{"formula": "InGaN2", "sg": "P-4m2", "xc": "PBE+D3(BJ)", "remark": "doubtful: the gap is so narrow that the bands may be inverted", "electron effective mass [m_0]": 0.04}
{"formula": "barium tantalum tin oxide (Ba2TaSnO6)", "sg": "P4/mmm", "case": "+1.2% equibiaxial strain in (100)", "xc": "DFT (PBEsol)", "volume per atom [Å³ per atom]": 15}
{"formula": "ZnWO4", "sg": "P2/c", "case": "-2% biaxial strain in the (100) plane", "xc": "PET-OMat-S+D3(BJ) (machine-learned potential)", "E(ε) − E(0) [meV per atom]": 6.786, "mean in-plane stress σ∥ (positive = tensile) [GPa]": -4.925}
{"formula": "ordered In0.75Ga0.25Se", "sg": "Cm", "case": "uniaxial [010] strain of +3.6%", "xc": "PBE+D3(BJ)", "lowest ω_opt(Γ) (< 0 if imaginary) [cm⁻¹]": 40.15}
{"formula": "BaSrHfRuO6", "sg": "F-43m", "xc": "DFT (PBEsol)", "magnetic moment [Bohr magnetons per atom]": 0.2}
{"formula": "TaSi7C8", "sg": "R3m", "xc": "SevenNet-0 (machine-learned potential)", "Hill shear modulus [GPa]": 104.8, "VRH-averaged elastic modulus E [GPa]": 268.6, "elastic stiffness coefficient c11 [GPa]": 366.1, "elastic stiffness coefficient c12 [GPa]": 128.1, "elastic stiffness coefficient c13 [GPa]": 112.0, "elastic stiffness coefficient c33 [GPa]": 407.0}
{"formula": "LiPtIn2", "sg": "Fm-3m", "xc": "DFT (PBEsol)", "volume per atom [Å³ per atom]": 17}
{"formula": "lithium tantalum niobium oxide (Li2TaNbO6)", "sg": "Amm2", "xc": "DFT (PBEsol)", "theoretical smallest valence-to-conduction band gap at the same k-point [eV]": 3.436}